LAK on r²SCAN geometries predicts that a Zn atom (bonded to 5 O; to 4 O without the defect; 2.61 Å from the defect) at interstitial H (charge +1; as a hydroxyl; nearest metals Zn at 2.6 Å, In at 2.7 Å, In at 2.8 Å, Ga at 3.2 Å and Ga at 3.2 Å) in low-density amorphous structure of InGaZnO4 at 5.53 grams per cubic centimetre (remark: such values missed their lab check; a learned potential made the glass; includes a lasting rearrangement of the glass) has a quadrupole coupling C_Q of ⁶⁷Zn of -22.0 MHz.